Q: What does WC give for MoTi(110) surface (Pm-3m, no. 221) (film 6.6 angstroms in thickness)?
A: The WF is 4.26 eV.

Task: estimate the LDA result for VNbSe<sub>4</sub>(100) surface (Cmmm, no. 65) (film 4.3 angstroms in thickness).
Answer: WF 5.20 eV

Q: What does GGA-PBEsol give for Ni<sub>3</sub>Fe(100) surface (I4/mmm, no. 139) (film 7.0 angstroms in thickness)?
A: The WF is 4.84 eV.

Task: estimate the r²SCAN result for TiFeB<sub>2</sub>(100) surface (Pmn2<sub>1</sub>, no. 31) (film 4.5 angstroms in thickness) (remark: not the ground state; doubtful).
Answer: WF 4.16 eV

Task: estimate the GGA-PBEsol result for Si<sub>2</sub>CGe(010) surface (Cm, no. 8) (film 5.1 angstroms in thickness).
Answer: WF 5.12 eV

Task: estimate the GGA-PBEsol result for the (11-20) surface of ZrTe (P-6m2) (15.2 Å film).
Answer: WF 3.73 eV

Task: estimate the AM05 result for Fe<sub>2</sub>CoNi(110) surface (P4/mmm, no. 123) (film 4.1 angstroms in thickness) (remark: doubtful: the cells may differ in a second way, such as a distortion that only some of them made, so their differences needn't come from the stated change).
Answer: WF 4.55 eV

Q: What does LDA give for an ultrathin sheet of Janus PtSSe (P3m1, no. 156) (thickness of 5 layers) (remark: doubtful)?
A: The WF is 5.84 eV.